First-principles data

An O atom (bonded to 1 In and 2 Ga; 2.97 Å from the defect) at an O vacancy holding one H (charge +1; as H on metal; the missing O was bonded to 2 Ga and 2 Zn; nearest metals Ga at 1.8 Å, Ga at 1.9 Å, Zn at 2.6 Å, Zn at 3.3 Å and Zn at 3.6 Å) in underdense amorphous InGaZnO4 of density 5.24 g/cm³ was studied in HSE06 on r2SCAN geometries (remark: such values missed their lab check; a learned potential made the glass), where its quadrupole coupling C_Q of ¹⁷O equals 5.26 MHz.